First-principles data

At the r²SCAN level, Ga4SiO8 (C2/m, #12) (pressure: 1.5 GPa) (remark: doubtful) shows a m_h* (harmonic average over directions) of 4.386 m₀.

According to PBE+D3(BJ), AlB2N3 (P6_3/mmc, #194) has a m_h* (harmonic average over directions) of 2.287 m₀.

According to PBE, GaTiTaO6 (P4_2nm, #102) (pressure: 7.5 GPa) has a m_h* (harmonic average over directions) of 1.808 m₀.

According to PBE, S (P3_121, #152) (remark: doubtful: it relaxed to a cell whose proportions differ from the given one's by over 8%) has a m_h* (harmonic average over directions) of 2.142 m₀, a Voigt–Reuss–Hill shear modulus of 3.90 GPa, an aggregate Young's modulus Y (VRH) of 9.79 GPa, an elastic stiffness constant C11 of 2.34 GPa and an elastic stiffness constant C12 of 0.89 GPa. As measured, S (Fddd) has a Young's modulus of 19.5 GPa. As measured, S (orthorhombic, Fddd) has a shear modulus of 5.3 GPa (single crystal, 298 K, isotropic average).

At the PBE level, Ga3AlO6 (R3, #146) ((0001) plane strained biaxially by -1.5%) shows a m_h* (harmonic average over directions) of 1.394 m₀, an E_strained − E_unstrained of 6.760 meV per atom and an average in-plane stress (tensile positive) of -7.207 GPa.

At the PBE+D3(BJ) level, CsPbF2I (Pmmm, #47) shows a m_h* (harmonic average over directions) of 1.780 m₀.

At the r²SCAN level, TiWO5 (I4mm, #107) (in the HfWO5 lattice) (remark: doubtful) shows a m_h* (harmonic average over directions) of 1.526 m₀.

According to rSCAN, GeSi7 (Amm2, #38) ((100) plane strained biaxially by +1%) has a m_h* (harmonic average over directions) of 0.200 m₀.

At the mBJ level, ZnSe (R3m, #160) (in the ZnS lattice) shows a m_h* (harmonic average over directions) of 0.412 m₀. Experimentally, unstrained ZnSe (phase not stated) has a hole mass of 0.6 m_e (300 K, zincblende and wurtzite not distinguished).

According to LDA, Mg2CdCaS4 (Cm, #8) has a m_h* (harmonic average over directions) of 1.721 m₀.

According to PBE, MgCdSSe (P3m1) (+3.6% uniaxial strain along [11-20]) has a m_h* (harmonic average over directions) of 0.496 m₀.

According to r²SCAN, Y3Si6N11 (P4bm) has a m_h* (harmonic average over directions) of 1.546 m₀.